Within HSE06+D3(BJ), V_Y (q = 0) in Y₂CI₂ (No. 164) (45-site supercell) (remark: doubtful) is found to have a calculated widest band gap in the vicinity of the Fermi level of 0.617 eV.